First-principles data

compound & system & functional & remark & shortest bond from adsorbate Ru to surface Ru [angstrom] & shortest interfacial C–Ru bond, adsorbate C to surface Ru [angstrom] & shortest interfacial O–Ru bond, adsorbate O to surface Ru [angstrom] & longest Ru-C bond length in the adsorbate [angstrom] & longest intra-adsorbate C-C bond length [angstrom] & longest C-O bond length in the adsorbate [angstrom] \\
\hline
Ru(CH3)Cp(CO)2 adsorbed on Ru(0001) precovered with 10.1 H per nm² & 1.59 nm² cell & rev-vdW-DF2 & the search may have missed a lower arrangement of the layer & 2.82 & 2.11 & 2.15 & 2.36 & 1.45 & 1.26 \\